{"formula": "α-Al2O3", "case": "O interstitial complexed with C replacing Al, charge -3, atom: C with 2 O at 1.25 to 1.28 Å and 1 Al at 1.86 Å, part of the defect", "xc": "r2SCAN ΔSCF", "remark": "such values missed their lab check", "initial-state part of the C 1s shift (relative to C on Al's site at charge +1) [eV]": -6.42}